First-principles data

When a nanosheet of indium(II) sulfide (InS) is calculated with PBEsol, the valence band maximum below the vacuum level is 6.42 eV.